amorphous GaZnO_x (Ga/Zn = 1/5), O atom (of those within 4 Å) whose 1s level changes most at an O vacancy (charge 0)
functional: LAK ΔSCF on r2SCAN geometries
remark: not checked against measurements; a learned potential made the glass; some sites include a lasting rearrangement of the glass
mean O 1s core-level binding-energy shift over the 3 sites bonded to 3 Zn (relative to the O mean in the defect-free film): -0.65 eV
mean O 1s core-level binding-energy shift over the 9 sites bonded to 4 Zn (relative to the O mean in the defect-free film): -0.21 eV

(NH2 + H)/Si(100)-(2×1) (one pair per dimer, all NH2 on one side of the row), N atom (in N2, which has no bond to the surface; bonded to N; one of 2 alike) of reacted N2O (split into N2 (with no bond to the surface) and O (on Si)), at a coverage of 0.85/nm²
functional: r2SCAN on r2SCAN+rVV10 geometries
remark: other products may be lower; less sure, as electrons probably drifted into a level that the hole pulls down; a charge-transfer final state, so the main line may lie higher
net Bader charge of the core-ionized nitrogen atom, core-hole charge included: -0.65 e
adsorbate's uptake of Bader electrons in response to core ionisation (overstates the charge transfer): 0.69

Al5W (P6322, no. 182), O–vacancy defect pair (O_i–V_Al), vacancy on the 2b Al site, in a hole beside the vacant site
functional: r2SCAN
remark: not checked against measurements
formation energy above that of the most favorable O site, at the Al-rich extreme where the formation energy of a native defect falls to zero: 1.70 eV
formation energy above that of the most favorable O site, at the W-rich extreme where the formation energy of a native defect falls to zero: 1.17 eV
formation energy relative to the most stable O site, at the midpoint of the chemical potential range: 1.43 eV

amorphous In-Ga-Zn oxide (In:Ga:Zn = 1:1:2), O atom (bonded to 2 Ga and 1 Zn at 1.82 to 1.98 Å), defect-free, quenched sample 8
functional: r2SCAN
remark: such values missed their lab check; a learned potential made the glass
¹⁷O quadrupole coupling constant (C_Q): 5.84 MHz
η_Q: 0.06